1. tetragonal Sc2OsAu (space group P4/mmm): HSEsol calculated band gap 0.00 eV
2. orthorhombic In2Al3As3Sb2 (space group Imm2), under biaxial strain of +0.5% in the (001) plane: HSE06 hybrid DFT calculated band gap 1.04 eV
3. Zr3TiN (space group Pm-3m): HSE06 hybrid DFT calculated band gap 0.00 eV
4. VCd3 (space group Pm-3m), on the lattice of NbCd3: HSE06 hybrid DFT calculated band gap 0.00 eV